* ScPd6PbGe in P-6: HISS volume 16.4 Å³/atom